First-principles data

We ran optB88-vdW on Hf3STe3Se2 (No. 1) (remark: doubtful: it includes the strain energy of another functional's geometry) and found that its enthalpy of mixing ΔH_mix from the R3 end members Hf3SSe5 and Hf3STe5 is 6.198 meV per atom.